GaN(0001) with three Cl for every four top Ga atoms, recoil ejection of Ga from the surface, outward kick perpendicular to the surface on the Ga atom (3 Ga-N plus 2 Ga-Cl surface bonds, 2.12 Å below the top atom), 1.05 nm² supercell at 0 K; r2SCAN molecular dynamics (remark: not checked against measurements); outward E_kin of GaCl3 after escape (estimate for 7.356 eV recoil) 0.39 eV; outward E_kin of GaCl3 after escape (estimate for 7.761 eV recoil) 0.66 eV; outward E_kin of GaCl3 after escape (estimate for 9.471 eV recoil) 2.09 eV; outward E_kin of GaCl3 after escape (estimate for 14.39 eV recoil) 5.17 eV